First-principles data

Crystal; Symmetry; Case; Functional; Ground-state Bader charge of In [e]; In Bader charge variation ΔQ with respect to the perfect lattice [e]
cubic InP; F-43m, No. 216; phosphorus–indium divacancy (V_P–V_In), charge -2, atom: In with 3 P at 2.61 to 2.67 Å and 1 In at 3.15 Å, 2.1 Å from the defect; DFT-r2SCAN; 0.59; -0.23
bixbyite In2O3; Ia-3; Si on In's site next to a vacancy of O, charge +3, on the In site with 6 O at 2.13 to 2.23 Å, atom: In with 5 O at 2.10 to 2.25 Å, 2.3 Å from the defect; DFT-r2SCAN; 1.87; -0.07